Task: estimate the DFT-r2SCAN result for ordered CoSb1.5As0.5 in P-1, triclinic.
Answer: cell volume per atom 18.9 A^3/atom

Q: What does HSE06+D3 give for Ag2 Ge1 S4 Sr1 in P3221, trigonal?
A: The net spin moment is 0.00 μB per atom.

Task: estimate the DFT-r2SCAN result for Ru6PdPt6Cu3Au5 in Cm.
Answer: net spin moment 0.00 μB per atom

Q: What does DFT-r2SCAN give for C1 O4 Si3 in C2/c, monoclinic?
A: The D_calc is 2.45 g/cm³, the formation energy with respect to competing phases is 39 meV atom⁻¹ and the cohesive energy is 6.42 eV per atom.

Task: estimate the DFT-r2SCAN result for SrPb2Ir3O11 in Pn-3.
Answer: heat of formation -1.23 eV per atom

Q: What does DFT-r2SCAN give for Au11 C8 Pt1 Ta4 Ti8 in R-3m, rhombohedral?
A: The compression modulus is 187 GPa.

Q: What does DFT-r2SCAN give for Hf4 In1 S8 in P-3m1, trigonal?
A: The D_calc is 5.05 g/cm³, the formation energy with respect to competing phases is 28 meV atom⁻¹, the cohesive energy is 5.60 eV per atom and the DOS at E_F is 0.32 per eV per atom.

Task: estimate the r2SCAN+rVV10 result for a (0001)-oriented surface of As2 Mo1 Te2 in P3m1, trigonal.
Answer: surface energy 0.15 J/m²

Task: estimate the DFT-r2SCAN result for V3O7 (trivanadium heptaoxide) in Pmmn, orthorhombic.
Answer: site magnetic moment (max.) 0.56 Bohr magnetons, magnetisation μ_0M 0.00 T and magnetic energy difference ΔE = E_other − E_FM (lowest-energy other order) -4 meV per magnetic atom

Q: What does DFT-r2SCAN give for Al4 Ba1 Pt1 Si2 in P4/mmm, tetragonal?
A: The D_calc is 5.35 g/cm³, the formation energy with respect to competing phases is -34 meV atom⁻¹, the cohesive energy is 4.55 eV per atom and the DOS at E_F is 0.20 per eV per atom.

Q: What does r2SCAN+rVV10 give for Bi1 Ca2 Cs2 Sb1 in Pmma, orthorhombic?
A: The cell volume per atom is 43.5 A^3/atom.

Task: estimate the DFT-HSE06 result for AgTaO3 (silver tantalate) in R-3, rhombohedral.
Answer: computed band gap E_g 3.95 eV

Task: estimate the DFT-r2SCAN result for B3 Ni4 Pt1 in I4/mcm, tetragonal.
Answer: heat of formation -0.11 eV per atom

Experiment gives Sr3P2 (phase not stated) a density of 2.68 g/cm³.
Q: What does DFT-r2SCAN give for Sr3P2 (tristrontium diphosphide) in C2/m, monoclinic?
A: The D_calc is 3.30 g/cm³ and the cohesive energy is 3.70 eV per atom.

Task: estimate the DFT-r2SCAN result for the (331) surface of Ta7Ru16Al9 in Fm-3m.
Answer: surface energy 3.12 J/m²

Q: What does r2SCAN (on a learned potential's structures, which DFT didn't relax again where its forces were small, with any size correction from that potential's own relaxations) give for La3 O12 Ru1 Sr3 Zn2 in Cm, monoclinic (remark: here with no correction for the supercell's size)?
A: The 3D O vacancy migration barrier is 1.90 eV.

Q: What does RPBE give for a (1 1 0)-oriented surface of As1 Pd3 in I-4, tetragonal?
A: The E_ads(H) from RPBE is -0.14 eV.

Task: estimate the DFT-r2SCAN result for B2 N3 Sc4 in P-3m1, trigonal.
Answer: heat of formation -1.73 eV per atom

Q: What does DFT-r2SCAN give for Lu8 O27 Si8 in P1, triclinic?
A: The cell volume per atom is 12.8 A^3/atom.

Q: What does DFT-r2SCAN give for Nb4 Ti4 Tl3 W4 in I4/mmm, tetragonal?
A: The net spin moment is 0.00 μB per atom.

Q: What does DFT-r2SCAN give for a (0 0 1)-oriented surface of Ba1 H12 Ir2 Nd2 Te1 in P21/m, monoclinic (remark: 4f levels left out)?
A: The ionization potential (IP) is 4.09 eV.

Q: What does DFT-r2SCAN give for Mo2Pd in P-1?
A: The shear modulus G is 74 GPa and the elastic modulus (E) is 202 GPa.

Q: What does r2SCAN+rVV10 give for Ba2 Bi1 Ga1 O6 in Fm-3m, cubic?
A: The cell volume per atom is 13.8 A^3/atom.

Q: What does DFT-r2SCAN give for La2 N5 Th2 Ti1 in Immm, orthorhombic?
A: The net spin moment is 0.00 μB per atom.